Simulation summary

compound	symmetry	case	method	remark	result
orthorhombic ordered Ta0.5Nb0.5W2	Cmm2	-	vdW-DF2	-	theoretical band gap 0.00 eV
monoclinic ordered In0.5Al0.25Ga0.25S	Cm	+1% equibiaxial strain in (010), other strain components zero	DFT-r2SCAN	-	mean distance to the nearest neighbour 2.405 Å; shortest distance from S to its first shell of neighbours 2.232 Å; longest distance from S to its first shell of neighbours 2.315 Å
rhombohedral ScInS2	R-3m	-	PET-OMAD-S (machine-learned potential)	without LO-TO splitting	highest zone-center phonon frequency 316 cm-1
tetragonal V3Ni2	I4/mmm	-	r²SCAN+rVV10	-	density of states within about 0.2 eV of the Fermi level 0.861 states/eV per atom